formula & space group & theory & ΔHf [eV per atom] \\
\hline
trigonal BaHf8C4O8 & #164 & DFT (r2SCAN) & -2.52 \\
tetragonal YSn2O3Cl & #129 & r2SCAN+rVV10 & -2.29 \\
rhombohedral Ti4ON3 & #166 & DFT (r2SCAN) & -2.13 \\
triclinic Cs7In7Al2S16 & #1 & r2SCAN+rVV10 & -1.22 \\
cubic Ba16ThSn15O48 & #225 & B3LYP & -2.37 \\
MnFe2Sb2(PO4)6 & R-3 & r2SCAN+U & -2.21 \\
Bi2Ge3Se6 & R3m & r2SCAN+D4 & -0.26 \\
orthorhombic Li2Fe2Mo3O12 & #60 & r2SCAN+U & -1.98 \\
orthorhombic OsC2O2I2 & #61 & DFT (r2SCAN) & -0.62 \\
rhombohedral Ra4Pt2Se & #166 & r2SCAN+rVV10 & -1.04 \\
orthorhombic Mo5B5Sb & #65 & DFT (r2SCAN) & -0.41 \\
Ti2ZnN & P63/mmc & DFT (r2SCAN) & -1.14 \\